When zirconium vanadium nitride (ZrVN2) (space group No. 164) is calculated with r2SCAN (remark: doubtful), the volume is 10.8 Å³ per atom.